We ran rSCAN on NiAuSn2 in P-3m1 and found that its near-Fermi-level density of states (DOS, window half-width ≈ 0.2 eV) is 0.444 states/eV per atom and its Fermi-surface average of vF is 7.524 10⁵ m/s.
When Mo2WS6 in Cm is calculated with DFT (LDA), the atomic volume is 16.9 Å³ per atom.
We ran DFT-r2SCAN on a nanosheet of CdI2-type FeBr2 in P-3m1 (5 layers) and found that its net spin moment is 1.33 μB per atom.
We ran DFT-PBEsol on W3Ag2 (010) in Fmmm (6.7 Å film) and found that its mean distance to the closest neighbouring atom is 2.692 Å, its slab thickness d between the centres of the outermost atoms is 4.623 Å and its shortest interatomic distance is 2.620 Å.
We ran PBE+D3 on Mg2CdZnO4 (11-20) in P3m1 (8.3 Å film) and found that its ionization potential is 5.66 eV.
When ordered PbS0.5Se0.5 (11-20) in R-3m (4.3 Å film) is calculated with DFT-PBEsol, the ionization potential is 4.72 eV.
When CdHgZn2S4 in Pm is calculated with DFT-PBEsol, the heat of formation is -0.59 eV atom⁻¹.
We ran DFT (LDA) on a neutral Mg antisite on the Si site (MgSi) in MgAl2SiO6 in P-3m1 (40-atom cell, from the pure elements) (remark: doubtful: it includes the strain energy of another functional's geometry) and found that its energy of formation is 2.45 eV.
When Hf substituting for Y (20-fold site) in YCo4B in P6/mmm (1 in 6) is calculated with PET-OMat-S (machine-learned potential), the substitution energy E_sub is -0.16 eV.
We ran LDA+U on MnCdV2O7 in C2 and found that its maximum atom-resolved spin moment is 4.455 μ_B and its Mn2V2O7–Cd2V2O7 mixing energy (C2/m endmembers as reference) is 3.485 meV/atom.
When MnCoGe2 in C2/m is calculated with vdW-DF-cx, the computed band-gap energy is 0.00 eV.
When face-centered cubic Cs (110) (16.1 Å film) is calculated with MACE-MPA-0 (machine-learned potential), the specific surface energy is 0.00 J/m².
When a neutral Al vacancy (next to 1 As and 3 Bi) in Al2AsBi in P3m1 (36-atom cell, from the pure elements) is calculated with MACE-MPA-0 (machine-learned potential), the energy of formation is 0.43 eV.
When P substituting for C (PC) (site 1 of 3) in a sheet of PbSi3C3Sn (8.33% P) is calculated with DFT-PBE (remark: doubtful: the k-mesh, or the interpolation on it, may be too coarse), the work function Φ is 4.26 eV.
When a (100) film of TiSi (about 10 Å thick) is calculated with WC, the near-Fermi-level density of states (DOS, window half-width ≈ 0.2 eV) is 0.567 states/eV per atom.
When fcc Ti (111) (19.0 Å film) is calculated with DFT (LDA) (remark: doubtful: it includes the strain energy of another functional's geometry), the specific surface energy is 2.04 J/m². Measurements on Ti (phase not stated) find a mean surface energy of 1.7 J/m² (high temperature, printed temperature unit doubtful).